Calculated properties

[PBEsol] amorphous SiO2 with 4.1 OH/nm², band of the Si-O stretch of OH bonded to Ru and Si (mixed with the Si-O stretch of OH bonded to Si; one mode per cell) at the reacting site before the step O-H* + O-Ru(C5H5)* → (O)2Ru* + CpH (earlier: RuCp2 binds at O-H and loses Cp as CpH), 1.5 nm² cell (remark: not checked against measurements; one small patch, and a learned potential made the glass): absolute IR intensity A per cell (E-field perpendicular to the surface) = 13 km/mol
[PBEsol] β-Si3N4(0001) surface terminated with 6.0 NH2 and 6.0 NH per nm², band of the Si-N stretch of NH bonded to Hf and Si (mixed with the twist of NH2 bonded to Hf and Si; one mode per cell) at the reacting site after the step N-H* + N-Hf(NH2)3* → (N)2Hf(NH2)2* + NH3 (earlier: HfCl4 binds at N-H and loses Cl as HCl, then NH3 replaces the grafted group's Cl with NH2, releasing HCl (three times)), 1.5 nm² cell (remark: not checked against measurements; the product may have lower forms; rough, from few k-points): infrared intensity per cell, sum of the two in-plane polarizations = 170 km/mol
[PBEsol] H-terminated Si(110) (apart from the reaction site), band of the antisymmetric deformation of CH3 bonded to Si (mixed with the antisymmetric deformation of CH3 bonded to Ga; 2 modes per cell) at the reacting site after the step Ga(CH3)3(g) → Ga(CH3)2* + CH3* (at two bonded surface atoms (bare Si and bare Si)), 1.3 nm² cell (remark: not checked against measurements; the product may have lower forms): absolute IR intensity A per cell (E-field perpendicular to the surface) = 1.1 km/mol